Computed values

* bare W(110) surface, reaction HfCp(NMe2)3 → C11H22HfN3* + H* (by C-H scission; HfCp(NMe2)3 = (cyclopentadienyl)tris(dimethylamido)hafnium) at a full inhibitor layer of ethanethiol (bound by EtSH → C2H5S* + ½ H2; 6.1 per nm²), less one molecule per cell,, 1.48 nm² cell, gas at 10 Pa: transition-state theory on rev-vdW-DF2//r2SCAN+rVV10 (remark: not checked against measurements; a product has no bond to the surface, and might desorb; with estimated vibrations) log10(k_−1/s⁻¹) for the reverse step at 250 °C 8.5
* bare Cu(111) surface, reaction C6H13S* → C6H13* + S* at a full inhibitor layer of hexanethiol (bound by HexSH → C6H13S* + ½ H2; 6.1 per nm²), 1.48 nm² cell: transition-state theory on optB88-vdW//r2SCAN+rVV10 (remark: r2SCAN+rVV10 missed its lab check on layers' densities and losses; the products may lie far above their lowest places) log10(k_−1/s⁻¹) for the reverse step at 250 °C 11.9
* a-SiO₂ with a surface OH coverage of 4.1 per nm², reaction O-H* + SiH(NMe2)3 → O-SiH(NMe2)2* + HNMe2 (SiH(NMe2)3 = tris(dimethylamino)silane) at a full inhibitor layer of (dimethylamino)trimethylsilane (bound by SiMe3(NMe2) + H* → SiC3H9* + C2H7N; 2.8 per nm²), less one molecule per cell,, 1.45 nm² cell, gas at 10 Pa: transition-state theory on rev-vdW-DF2//r2SCAN+rVV10 (remark: not checked against measurements; a higher saddle may lie on the way; an unconfirmed saddle; one patch of a glass that a learned potential made; the by-product is still bonded; the slab has a lower form; with estimated vibrations) log10(k_−1/s⁻¹) for the reverse step at 250 °C 8.3
* amorphous Al2O3 with 7.2 OH per nm², reaction O-H* + SiH3Me → O-SiH2Me* + H2 (SiH3Me = methylsilane), 1.11 nm² cell, gas at 10 Pa: transition-state theory on HSE06-D3(BJ)//r2SCAN+rVV10 (remark: r2SCAN+rVV10 missed its lab check on sticking probabilities; a higher saddle may lie on the way; one patch of a glass that a learned potential made; other bonds change too; the slab has a lower form) log10(k_−1/s⁻¹) for the reverse step at 250 °C 0.6, log10 of the reactive uptake coefficient at 250 °C -6.7
* a-HfO₂ with a surface OH coverage of 6.7 per nm², reaction O-H* + SiPh(OMe)3 → O-SiPh(OMe)2* + MeOH (SiPh(OMe)3 = trimethoxy(phenyl)silane), 1.19 nm² cell, gas at 10 Pa: transition-state theory on ωB97M-V//r2SCAN+rVV10 (remark: r2SCAN+rVV10 missed its lab check on sticking probabilities; one patch of a glass that a learned potential made; the saddle covers only part of the step) log10(k_−1/s⁻¹) for the reverse step at 250 °C 7.9, log10 of the reactive uptake coefficient at 250 °C -0.2
* bare Mo(110) surface, reaction Mo(CO)6 → Mo(CO)5* + CO* at a full inhibitor layer of butyl(dimethylamino)dimethylsilane (bound by SiMe2(nBu)(NMe2) → SiC8H20N* + ½ H2; 2.0 per nm²), less one molecule per cell,, 1.54 nm² cell, gas at 10 Pa: transition-state theory on r2SCAN+rVV10 (remark: not checked against measurements; with estimated vibrations) log10(k_−1/s⁻¹) for the reverse step at 250 °C 9.1, log10 of the reactive uptake coefficient at 250 °C 0.0
* TiN(111) with a full monolayer of O at the next-layer N lattice sites and 1/3 ML H bonded to O, reaction O-H* + Hf(NMe2)4 → O-Hf(NMe2)3* + HNMe2 (Hf(NMe2)4 = tetrakis(dimethylamido)hafnium) at a full inhibitor layer of trimethoxy(propyl)silane (bound by Si(nPr)(OMe)3 + H* → SiC5H13O2* + CH4O; 1.8 per nm²), 1.62 nm² cell, gas at 10 Pa: transition-state theory on r2SCAN+rVV10 (remark: not checked against measurements; a surface atom is drawn up, over an unknown barrier; an unconfirmed saddle; with estimated vibrations) log10(k_−1/s⁻¹) for the reverse step at 250 °C 8.0
* amorphous Si₃N₄ with 4.3 NH₂ and 4.3 NH per 100 Å² of surface, reaction C11H19O2* + H2 → Hthd + H* at a full inhibitor layer of 2,2,6,6-tetramethyl-3,5-heptanedione (enol) (bound by Hthd + NH2* → C11H19O2* + NH3; 1.7 per nm²), 1.16 nm² cell, gas at 10 Pa: transition-state theory on rev-vdW-DF2//r2SCAN+rVV10 (remark: r2SCAN+rVV10 missed its lab check on layers' densities and losses; crowded by its periodic images; its edge-sharing tetrahedra may be unusually reactive; one patch of a glass that a learned potential made; the slab has a lower form) log10(k_−1/s⁻¹) for the reverse step at 250 °C -2.3, log10 of the reactive uptake coefficient at 250 °C -21.9
* bare Ru(0001) surface, reaction Ru(tmm)(CO)3 → Ru(tmm)(CO)2* + CO* (Ru(tmm)(CO)3 = tricarbonyl(trimethylenemethane)ruthenium) at a full inhibitor layer of methanethiol (bound by MeSH → CH3S* + ½ H2; 6.3 per nm²), 1.57 nm² cell, gas at 10 Pa: transition-state theory on r2SCAN+rVV10 (remark: not checked against measurements; a spectator ligand has slipped on or left its metal; from a constrained structure, not a true saddle; the inhibitors move aside, over an unknown barrier; the top may be a constrained point on the way into the layer; with estimated vibrations) log10(k_−1/s⁻¹) for the reverse step at 250 °C -0.3
* hydroxylated m-ZrO₂(1̄11), bridging OH coverage 4.5 nm⁻², reaction [C2H5O]* + HfCl4 → Cl* + [C2H5O]HfCl3* at a full inhibitor layer of ethanol (bound by EtOH + OH* → C2H5O* + H2O; 4.5 per nm²), 1.33 nm² cell, gas at 10 Pa: transition-state theory on r2SCAN+rVV10 (remark: not checked against measurements; from a constrained structure, not a true saddle; in the adsorbed product the ligand only bridges to the surface; other bonds change too; with estimated vibrations) log10(k_−1/s⁻¹) for the reverse step at 250 °C -6.5
* bare C54-TiSi₂(001) slab, reaction Ru(EtCp)(NC4H4) → C11H12NRu* + H* (by C-H scission; Ru(EtCp)(NC4H4) = (ethylcyclopentadienyl)(pyrrolyl)ruthenium), 1.57 nm² cell, gas at 10 Pa: transition-state theory on r2SCAN+rVV10 (remark: this method missed its lab check on sticking probabilities; other bonds change too; the slab has a lower form) log10(k_−1/s⁻¹) for the reverse step at 250 °C 9.5